{"formula": "gaseous GeH3(OH)⁺", "case": "doublet, cation of: hydroxygermane", "xc": "ωB97X-D3(BJ)", "maximum Hirshfeld atomic spin population among the single-atom H ligands at the Ge centre": 0.24, "Hirshfeld spin population on the hydroxo ligand": 0.60}
{"formula": "gaseous GeH3(OH)⁻", "case": "doublet, anion of: hydroxygermane", "xc": "ωB97X-D3(BJ)", "remark": "the ion is at best metastable", "maximum Hirshfeld atomic spin population among the single-atom H ligands at the Ge centre": 0.16, "Hirshfeld spin population on the hydroxo ligand": 0.23}